Formula	Space group	Case	Theory	Remark	Result
NbMoS3Se	-	two-dimensional crystal, in-plane εxx = εyy = -0.5%	PW91	-	computed electronic band gap 0.00 eV
tetragonal Ta3W2C5	I4/mmm	+1.6% biaxial strain parallel to (001)	DFT-PBE	-	a 3.187 Å; unit-cell edge length c 22.09 Å; theoretical density 14.37 g/cm^3; nearest-neighbor distance averaged over all atoms 2.199 Å; shortest W–X distance (X in the first shell) 2.206 Å; first-shell W bond distance (max.) 2.253 Å
hcp silver	-	-3.6% biaxial strain parallel to (0001)	DFT-r2SCAN	-	lowest zone-center optical phonon frequency (negative if imaginary) 58.64 cm^-1
monoclinic Pb8Cd2S5Te5	Cm	+2% strain along [100], no Poisson relaxation	DFT-PBE	-	computed electronic band gap 0.91 eV
Li2FeSe3	C2/m	-	DFT-PBEsol	-	volume 17.3 A^3/atom
CoAg2Cu	Pmm2	at 3 GPa	WC	-	computed electronic band gap 0.00 eV
tetragonal NiCu2Zn	P4/mmm	uniaxially strained by +1.5% along [001]	DFT-PBE	-	DOS within ~0.2 eV of EF 0.300 states/eV per atom; E_strained − E_unstrained 0.969 meV atom⁻¹; uniaxial stress σ (positive in tension) 1.698 GPa
rhombohedral hafnium silicate (HfSiO4)	R-3m	-	DFT-PBEsol	-	computed lowest direct bandgap 1.782 eV
trigonal TaWMoN3	P3m1	-	PET-OMAD-S (machine-learned potential)	without LO-TO splitting	maximum zone-center phonon frequency (no LO-TO splitting) 541 cm^-1
orthorhombic MgCoO2	Pmmm	-	AM05	doubtful	DOS within ~0.4 eV of EF 0.744 states/eV per atom
rhombohedral Ge2As2STe4	R3m	-	vdW-DF-C09	-	computed lowest direct bandgap 0.521 eV
hexagonal TaNbP2	P-6	-	DFT-r2SCAN	-	DOS within ~0.4 eV of EF 0.374 states/eV per atom
TaMoSe4	-	two-dimensional crystal, in-plane εxx = εyy = -2.4%	DFT-PBE	-	DOS within ~0.2 eV of EF 0.641 states/eV per atom
trigonal Co6Mn	P-3m1	-	DFT-PBEsol	-	magnetization M 1.02 μB per atom
cubic cadmium hafnate	-	-	DFT-r2SCAN	doubtful	DOS within ~0.2 eV of EF 0.023 states/eV per atom
wurtzite magnesium telluride	-	+3% biaxial strain parallel to (10-10)	DFT-PBE	-	lowest zone-center optical phonon frequency (negative if imaginary) 41.12 cm^-1; mean high-frequency relative permittivity 5.514; direction-averaged n(0) 2.348